Calculated properties

Crystal; Space group; System; Theory; Remark; Result; measured
rutile IrO2; -; -; DFT (LDA); doubtful: it includes the strain energy of another functional's geometry; formation energy -1.20 eV/atom; formation enthalpy = -240.2 kJ/mol
Cd5S2Te3; Imm2; -; DFT-HSE06; -; computed band gap 1.16 eV; -
CsHSe; -; thin (100)-oriented layer, ~10 Å thick, indexed on the ordered crystal's axes, outermost Cs replaced by Rb; PBEsol+D3(BJ); -; ionization energy 3.97 eV; -
tetragonal PtPd3(1 0 0); I4/mmm; 5.8 Å thick; DFT-HSE06; -; computed band gap 0.00 eV; -